DFT results

phonons alone in r²SCAN, at 300 K run on AlFe4Si3 [P4/mmm, No. 123], spin-orbit: if heavy finished: ρph(300 K) = 5.65 μΩ cm, electronic mean free path ℓ at T = 300 K from r²SCAN, with any spin–orbit coupling correction included = 31.9 nm
phonons alone in PBEsol, with the spins held in order, at 300 K run on PdCo7Fe8 [Pm-3m, No. 221] finished: ρph(300 K) = 3.00 μΩ cm, electronic mean free path ℓ (300 K, phonon scattering only) = 48.0 nm
phonons alone in PBEsol, with the spins held in order, at 300 K run on GaFe [P4/mmm, No. 123] finished: ρph(300 K) = 47.07 μΩ cm, electronic mean free path ℓ (300 K, phonon scattering only) = 5.0 nm
phonons alone in PBEsol, with the spins held in order, at 300 K run on FeNi2 [I4/mmm] finished: ρph(300 K) = 2.59 μΩ cm, electronic mean free path ℓ (300 K, phonon scattering only) = 52.0 nm
phonons alone in r²SCAN, at 300 K run on Be15AlC8 [F-43m], spin-orbit: if heavy finished: ρph(300 K) = 5.65 μΩ cm, electronic mean free path ℓ at T = 300 K from r²SCAN, with any spin–orbit coupling correction included = 51.5 nm
the Boltzmann equation for a metal (on r²SCAN's electron-phonon coupling, with PBEsol's spin-orbit correction) run on Ca2Th3BAs3 [P63/mcm], spin-orbit: if heavy finished: ρph(300 K) = 164.57 μΩ cm, lowest principal value of ρe-ph at 300 K from r2SCAN with any correction for spin-orbit interaction = 102.52 μΩ cm, ratio of worst-direction to best-direction resistivity in r2SCAN, after any SOC correction = 2.30, electron mean free path λ (300 K) = 2.2 nm, r2SCAN Drude scattering time τ of electrons at 300 K, including any SOC correction = 8.4 fs, r2SCAN resistivity of a square wire of width 8 nm at 300 K, including any spin-orbit correction = 120.9 μΩ cm
phonons alone in PBEsol, with the spins held in order, at 300 K run on 1T-chromium ditelluride [P-3m1, No. 164] (remark: relaxed again to a volume 9% smaller than its try's) finished: ρph(300 K) = 39.15 μΩ cm, electronic mean free path ℓ (300 K, phonon scattering only) = 9.6 nm
phonons alone in r²SCAN, at 300 K run on Zr2NbCdB4 [P-6m2], spin-orbit: if heavy finished: ρph(300 K) = 16.89 μΩ cm, electronic mean free path ℓ at T = 300 K from r²SCAN, with any spin–orbit coupling correction included = 9.9 nm
phonons alone in r²SCAN, at 300 K run on GaTi2Ge3 [C2, No. 5], spin-orbit: if heavy finished: ρph(300 K) = 19.79 μΩ cm, electronic mean free path ℓ at T = 300 K from r²SCAN, with any spin–orbit coupling correction included = 6.1 nm
the Boltzmann equation for a metal (on r²SCAN's electron-phonon coupling, with PBEsol's spin-orbit correction) run on Ga2La2Te [R-3m, No. 166], spin-orbit: if heavy finished: ρph(300 K) = 55.04 μΩ cm, lowest principal value of ρe-ph at 300 K from r2SCAN with any correction for spin-orbit interaction = 51.69 μΩ cm, ratio of worst-direction to best-direction resistivity in r2SCAN, after any SOC correction = 1.10, electronic mean free path ℓ at T = 300 K from r²SCAN, with any spin–orbit coupling correction included = 11.6 nm, r2SCAN Drude scattering time τ of electrons at 300 K, including any SOC correction = 23.1 fs, r2SCAN resistivity of a square wire of width 8 nm at 300 K, including any spin-orbit correction = 121.0 μΩ cm
the Boltzmann equation for a metal (on r²SCAN's electron-phonon coupling, with PBEsol's spin-orbit correction) run on Cu3Au-type Cu3Pt, spin-orbit: if heavy finished: ρph(300 K) = 4.15 μΩ cm, lowest principal value of ρe-ph at 300 K from r2SCAN with any correction for spin-orbit interaction = 4.15 μΩ cm, ratio of worst-direction to best-direction resistivity in r2SCAN, after any SOC correction = 1.00, electronic mean free path ℓ at T = 300 K from r²SCAN, with any spin–orbit coupling correction included = 25.0 nm, r2SCAN Drude scattering time τ of electrons at 300 K, including any SOC correction = 28.3 fs, r2SCAN resistivity of a square wire of width 8 nm at 300 K, including any spin-orbit correction = 13.9 μΩ cm; vs experimental value: resistivity = 2.7 μΩ cm (ordered L1_2, 298 K, phonon part only, residual resistivity subtracted)
the Boltzmann equation for a metal (on r²SCAN's electron-phonon coupling, with PBEsol's spin-orbit correction) run on Zr4B2BiS [P-6m2], spin-orbit: if heavy finished: ρph(300 K) = 34.77 μΩ cm, lowest principal value of ρe-ph at 300 K from r2SCAN with any correction for spin-orbit interaction = 25.72 μΩ cm, ratio of worst-direction to best-direction resistivity in r2SCAN, after any SOC correction = 4.57, electronic mean free path ℓ at T = 300 K from r²SCAN, with any spin–orbit coupling correction included = 6.8 nm, r2SCAN Drude scattering time τ of electrons at 300 K, including any SOC correction = 14.6 fs, r2SCAN resistivity of a square wire of width 8 nm at 300 K, including any spin-orbit correction = 40.7 μΩ cm
phonons alone in r²SCAN, at 300 K run on Zr5Si3B [P63/mcm], spin-orbit: if heavy finished: ρph(300 K) = 109.10 μΩ cm, electron mean free path λ (300 K) = 2.1 nm
phonons alone in PBEsol, with the spins held in order, at 300 K run on PdNi2Co [P4/mmm, No. 123] finished: ρph(300 K) = 2.34 μΩ cm, electronic mean free path ℓ (300 K, phonon scattering only) = 62.8 nm
phonons alone in r²SCAN, at 300 K run on Ti4MgLiN6 [Pmmm, No. 47], spin-orbit: if heavy finished: ρph(300 K) = 47.91 μΩ cm, electronic mean free path ℓ at T = 300 K from r²SCAN, with any spin–orbit coupling correction included = 5.6 nm
phonons alone in r²SCAN, at 300 K run on Sc8C3S5 [R-3m, No. 166], spin-orbit: if heavy finished: ρph(300 K) = 22.57 μΩ cm, electronic mean free path ℓ at T = 300 K from r²SCAN, with any spin–orbit coupling correction included = 10.6 nm
the Boltzmann equation for a metal (on r²SCAN's electron-phonon coupling, with PBEsol's spin-orbit correction) run on MoTa [Pm-3m, No. 221], spin-orbit: if heavy finished: ρph(300 K) = 4.53 μΩ cm, lowest principal value of ρe-ph at 300 K from r2SCAN with any correction for spin-orbit interaction = 4.53 μΩ cm, ratio of worst-direction to best-direction resistivity in r2SCAN, after any SOC correction = 1.00, electronic mean free path ℓ at T = 300 K from r²SCAN, with any spin–orbit coupling correction included = 16.6 nm, r2SCAN Drude scattering time τ of electrons at 300 K, including any SOC correction = 17.4 fs, r2SCAN resistivity of a square wire of width 8 nm at 300 K, including any spin-orbit correction = 14.2 μΩ cm
phonons alone in r²SCAN, at 300 K run on Mg3B5C [P-62m, No. 189], spin-orbit: if heavy finished: ρph(300 K) = 3.30 μΩ cm, electronic mean free path ℓ at T = 300 K from r²SCAN, with any spin–orbit coupling correction included = 56.8 nm
phonons alone in r²SCAN, at 300 K run on ScTiN2 [Fd-3m], spin-orbit: if heavy finished: ρph(300 K) = 18.44 μΩ cm, electronic mean free path ℓ at T = 300 K from r²SCAN, with any spin–orbit coupling correction included = 7.1 nm
the Boltzmann equation for a metal (on r²SCAN's electron-phonon coupling, with PBEsol's spin-orbit correction) run on HgSc3O [Pm-3m, No. 221], spin-orbit: if heavy finished: ρph(300 K) = 25.69 μΩ cm, lowest principal value of ρe-ph at 300 K from r2SCAN with any correction for spin-orbit interaction = 25.69 μΩ cm, ratio of worst-direction to best-direction resistivity in r2SCAN, after any SOC correction = 1.00, electronic mean free path ℓ at T = 300 K from r²SCAN, with any spin–orbit coupling correction included = 8.5 nm, r2SCAN Drude scattering time τ of electrons at 300 K, including any SOC correction = 22.0 fs, r2SCAN resistivity of a square wire of width 8 nm at 300 K, including any spin-orbit correction = 41.5 μΩ cm
phonons alone in r²SCAN, at 300 K run on Sc2MgTiB4N2 [R3m], spin-orbit: if heavy finished: ρph(300 K) = 35.02 μΩ cm, electronic mean free path ℓ at T = 300 K from r²SCAN, with any spin–orbit coupling correction included = 5.7 nm
phonons alone in r²SCAN, at 300 K run on Al3BeCo4Fe4Si4 [P-43m, No. 215], spin-orbit: if heavy finished: ρph(300 K) = 2.95 μΩ cm, electronic mean free path ℓ at T = 300 K from r²SCAN, with any spin–orbit coupling correction included = 87.3 nm
the Boltzmann equation for a metal (on r²SCAN's electron-phonon coupling, with PBEsol's spin-orbit correction) run on Lu2SbTe [R-3m, No. 166], spin-orbit: if heavy finished: ρph(300 K) = 21.22 μΩ cm, lowest principal value of ρe-ph at 300 K from r2SCAN with any correction for spin-orbit interaction = 20.39 μΩ cm, ratio of worst-direction to best-direction resistivity in r2SCAN, after any SOC correction = 1.13, electronic mean free path ℓ at T = 300 K from r²SCAN, with any spin–orbit coupling correction included = 8.8 nm, r2SCAN Drude scattering time τ of electrons at 300 K, including any SOC correction = 10.6 fs, r2SCAN resistivity of a square wire of width 8 nm at 300 K, including any spin-orbit correction = 44.0 μΩ cm
phonons alone in r²SCAN, at 300 K run on Al7Mg2O [R-3m, No. 166], spin-orbit: if heavy finished: ρph(300 K) = 7.30 μΩ cm, electronic mean free path ℓ at T = 300 K from r²SCAN, with any spin–orbit coupling correction included = 14.0 nm